{"compound": "ligand-exchange pathway from Sn(CH3)Cl + Al(CH3)3 to Sn(CH3)2 + Al(CH3)2Cl in the gas phase", "method": "collision-limit rate theory on PBE0-D3(BJ)//ωB97X-D3(BJ)", "remark": "not checked against measurements; no saddle was found, and the real rate may be far lower", "upper-bound log₁₀[k_∞(100 °C)/(cm³ molec⁻¹ s⁻¹)]": -9.5, "upper-bound log₁₀[k_∞(200 °C)/(cm³ molec⁻¹ s⁻¹)]": -9.5, "upper-bound log₁₀[k_∞(300 °C)/(cm³ molec⁻¹ s⁻¹)]": -9.5, "upper-bound log₁₀[k_∞(400 °C)/(cm³ molec⁻¹ s⁻¹)]": -9.5}
{"compound": "HCOOH* → CHOH* + O* step on Mo(110) with a PhCH3 precoverage of 1.1 nm⁻²", "system": "1.75 nm² cell", "method": "RPBE//rev-vdW-DF2", "remark": "any barrier to entering the layer is left out", "E_TS relative to the gas-phase reactant [eV]": -0.09}
{"compound": "Ni3Al", "space_group": "Pm-3m", "system": "interstitial N, most stable site, N next to 6 Ni, N taken from N2 gas", "method": "r²SCAN+rVV10 on rescaled r²SCAN geometries", "remark": "not checked against measurements; run without spin, though r2SCAN would give the crystal moments", "E_sol (no ZPE) [eV]": -0.39, "solution energy E_sol with r²SCAN ZPE [eV]": -0.34}
{"compound": "polar orthorhombic (Pca21) Hf0.5Zr0.5O2 with Lu on 6.25% of the cation sites and compensating vacancies on 1.56% of the O sites", "system": "clamped to the polar phase's (001) plane at -2% biaxial strain, in its own lowest orientation, one quasi-random Hf15Zr15Lu2O63 cell", "method": "LDA", "remark": "not checked against measurements", "shortest lattice parameter of the pseudocubic cell [Å]": 4.907, "length of the middle pseudocubic axis [Å]": 5.097, "longest pseudocubic lattice constant [Å]": 5.226}
{"compound": "near-interface V_O, SiO2 on the polar faces of Al0.25Ga0.75N", "system": "4.7 Å into the amorphous SiO2 from interface 2, the N face, (000-1), of Al0.25Ga0.75N against SiO2, at a site bonded to 2 Si, Fermi level at the VBM of Al0.25Ga0.75N, against O2 molecules", "method": "HSE06", "remark": "one site in one model; not checked against measurements", "ΔH_f (q = 0) [eV]": 5.25}
{"compound": "Al0.75Sc0.25N (wurtzite), Zr content 6.25% of cation sites, compensating cation vacancies 2.08% of cation sites", "system": "(0001) film at -1% biaxial strain, one quasi-random Al32Sc12Zr3N48 cell, uniform polarization reversal through the layered hexagonal structure", "method": "LDA", "remark": "not checked against measurements", "polarisation switching barrier [meV per formula unit]": 213.8, "energy of the switched state referenced to the as-built state, dopants staying on the same sites [meV per formula unit]": 9.7, "ferroelectric polarization P_s along c, half of the total reversal 2P_s [μC/cm2]": 107.0}
{"compound": "hexagonal La2O3", "space_group": "P-3m1", "system": "Si on La's site, net spin 1 μB at charge 0 and 0 μB at charge -1, in a metastable form at charge -1", "method": "r2SCAN", "remark": "one charge is never the lowest (negative U); depends on the cell's size; such values missed their lab check", "Franck–Condon relaxation energy in charge state 0 after a vertical transition from charge state -1 [eV]": 0.62, "Huang–Rhys factor S for relaxation in charge state 0 from the geometry of charge state -1": 18, "effective phonon frequency ħΩ for charge state 0 in the 0/-1 configuration coordinate diagram [meV]": 24, "effective phonon frequency ħΩ for charge state -1 in the 0/-1 configuration coordinate diagram [meV]": 22}
{"compound": "clean GaAs(001)-β2(2×4)", "system": "reaction Si2H6(g) → SiH3* + SiH3* (dissociative adsorption) at the two atoms of one dimer (bare As and bare As), the dimer is a top one, 2.55 nm² cell", "method": "transition-state theory on HSE06-D3(BJ)//r²SCAN+rVV10", "remark": "r2SCAN+rVV10 missed its lab check on barriers", "log10 of the reaction rate per free site in s⁻¹ from the gas at 1 Torr and 400 °C": -8.8, "log10 of the reaction rate per free site in s⁻¹ from the gas at 1 Torr and 550 °C": -6.7, "log10 of the reaction rate per free site in s⁻¹ from the gas at 1 Torr and 700 °C": -5.2, "log10 k (s⁻¹) for barrier crossing from the adsorbed state, 400 °C": -3.8, "log10 k (s⁻¹) for barrier crossing from the adsorbed state, 550 °C": -0.9, "log10 k (s⁻¹) for barrier crossing from the adsorbed state, 700 °C": 1.2}